compound  case  method  remark  standard Gibbs energy change at 25 °C [kJ/mol]
aqueous conversion of [Ta(C2H2O3)(OH)4]⁻ (distorted octahedral, singlet, ligand bound by 1 alcohol O and 1 carboxyl O) to [TaO(C2H2O3)(OH)2]⁻ (square pyramidal, singlet, ligand bound by 1 alcohol O and 1 carboxyl O)  balanced by liquid water; ligand, in any protonation state: glycolate  ωB97M-V/SMD//B3LYP-D4 with no outer waters  not checked against measurements  11.5
aqueous conversion of [Cu(C8H4O4)(H2O)5] (octahedral, doublet, ligand bound by 1 carboxyl O) to [Cu(C8H4O4)(H2O)2] (square planar, doublet, ligand bound by 2 carboxyl O)  balanced by liquid water; ligand, in any protonation state: phthalate  PBE0-D3(BJ)/SMD//B3LYP-D4 with no outer waters  not checked against measurements  -9.6
the aqueous conversion of [Ba(C2H6O7P2)(H2O)7] (tricapped trigonal prismatic, singlet, ligand bound by 2 phosphoryl O, protonated at alcohol O and phosphoryl O ×2) to [Ba(C2H6O7P2)(H2O)6] (capped square antiprismatic, singlet, ligand bound by 1 alcohol OH and 2 phosphoryl O, protonated at coordinated alcohol O and phosphoryl O ×2)  balanced by liquid water; ligand, in any protonation state: 1-hydroxyethane-1,1-diphosphonate  LC-ωPBE-D3(BJ)/SMD//B3LYP-D4 with no outer waters  not checked against measurements  -6.6
the aqueous conversion of [AsO(C2O4)(OH)]²⁻ (distorted seesaw, singlet, ligand bound by 2 carboxyl O) to [AsO(C2O4)(OH)]²⁻ (trigonal pyramidal, singlet, ligand bound by 1 carboxyl O)  ligand, in any protonation state: oxalate  PBE0-D3(BJ)/SMD//B3LYP-D4 with no outer waters  not checked against measurements  2.9
aqueous conversion of [Zn(C6H18N4)(H2O)2]²⁺ (distorted octahedral, singlet, ligand bound by 4 amine N) to [Zn(C6H18N4)(H2O)]²⁺ (trigonal bipyramidal, singlet, ligand bound by 4 amine N)  balanced by liquid water; ligand, in any protonation state: triethylenetetramine  LC-ωPBE-D3(BJ)/SMD//B3LYP-D4 with no outer waters  not checked against measurements  -14.3
the aqueous conversion of [Ti(C3H2O4)2(OH)(H2O)]⁻ (octahedral, singlet, ligand bound by 4 carboxyl O) to [TiO(C3H2O4)(C3H3O4)]⁻ (square pyramidal, singlet, ligand bound by 4 carboxyl O, protonated at carboxyl O)  balanced by liquid water; ligand, in any protonation state: malonate  PBE0-D3(BJ)/SMD//B3LYP-D4 with no outer waters  not checked against measurements  20.4
aqueous conversion of [Hg(C2H8N2)(OH)(H2O)]⁺ (distorted seesaw, singlet, ligand bound by 2 amine N) to [Hg(C2H8N2)(OH)]⁺ (T-shaped, singlet, ligand bound by 2 amine N)  balanced by liquid water; ligand, in any protonation state: ethylenediamine  r2SCAN-D4/SMD//B3LYP-D4 with no outer waters  not checked against measurements  -4.3
the aqueous conversion of [LaCl2(OH)(H2O)4] (distorted pentagonal bipyramidal, singlet) to [LaCl2(OH)(H2O)6] (tricapped trigonal prismatic, singlet)  balanced by liquid water  LC-ωPBE-D3(BJ)/SMD//B3LYP-D4 with no outer waters  not checked against measurements  20.4
aqueous conversion of [Pd(C2H3O2)2(H2O)2] (square planar, singlet, ligand bound by 2 carboxyl O) to [Pd(C2H3O2)2(H2O)] (square planar, singlet, ligand bound by 3 carboxyl O)  balanced by liquid water; ligand, in any protonation state: acetate  PBE0-D3(BJ)/SMD//B3LYP-D4 with no outer waters  not checked against measurements  16.4
the aqueous conversion of [Mn(SO4)(OH)(H2O)4]⁻ (distorted octahedral, sextet, ligand bound by 1 sulfuryl O) to [Mn(SO4)(OH)(H2O)2]⁻ (tetrahedral, sextet, ligand bound by 1 sulfuryl O)  balanced by liquid water; ligand, in any protonation state: sulfate  r2SCAN-D4/SMD//B3LYP-D4 with no outer waters  not checked against measurements  2.0
aqueous conversion of [Ge(H3SiO4)2(OH)3]⁻ (trigonal bipyramidal, singlet, ligand bound by 2 O, protonated at O ×6) to [Ge(H2SiO4)(H3SiO4)(OH)2]⁻ (tetrahedral, singlet, ligand bound by 2 O, protonated at O ×5)  balanced by liquid water; ligand, in any protonation state: silicate  PBE0-D3(BJ)/SMD//B3LYP-D4 with no outer waters  not checked against measurements  -0.7
aqueous conversion of [Co(NO3)3(H2O)3]⁻ (octahedral, quartet, ligand bound by 3 O) to [Co(NO3)3(H2O)]⁻ (capped trigonal prismatic, quartet, ligand bound by 6 O)  balanced by liquid water; ligand, in any protonation state: nitrate  ωB97M-V/SMD//B3LYP-D4 with no outer waters  not checked against measurements  -11.7